Simulation summary

When HgMgS₂ [R3̄m] (-0.5% biaxial strain in the (0001) plane) is calculated with DFT-r2SCAN, the lattice parameter a is 3.923 Å, the length of lattice vector c is 21.54 Å, the crystal density is 5.015 g/cm3, the average distance from each atom to its closest neighbor is 2.385 Å, the shortest Mg–X distance (X in the first shell) is 2.600 Å and the longest Mg–X distance (X = first-shell neighbor) is 2.600 Å.